Simulation summary

With DFT (r2SCAN), we obtain for Co4Ni4IrCu3 [P-3m1] (remark: the magnetic order is undecided) a largest local moment of 1.97 μ_B, a saturation magnetisation μ_0M_s of 0.93 T, an unsigned degree of spin polarisation at EF of 61 % and a lowest energy among non-FM spin configurations, referenced to FM of 2 meV per magnetic atom.